Computed values

[r2SCAN+rVV10] clean Ru(0001) surface, reaction HfCp2Cl2 → Hf(C5H5)2Cl* + Cl* (HfCp2Cl2 = dichlorobis(cyclopentadienyl)hafnium) at a full inhibitor layer of bis(dimethylamino)dimethylsilane (bound by SiMe2(NMe2)2 → SiC6H17N2* + ½ H2; 1.9 per nm²), less one molecule per cell,, 1.57 nm² cell (remark: not checked against measurements): ΔE_rxn (separated reactants → adsorbed products) = -1.16 eV
[rev-vdW-DF2//r2SCAN+rVV10] (110)-oriented germanium in which every top surface atom carries one H atom, etch step (*Ge)(*GeH)2GeH + H(g) → (*GeH)2GeH2 + *Ge• (H• breaking the Ge-Ge back bond), 1.36 nm² cell (remark: not checked against measurements): energy of the product state with respect to the non-interacting reactants = -1.17 eV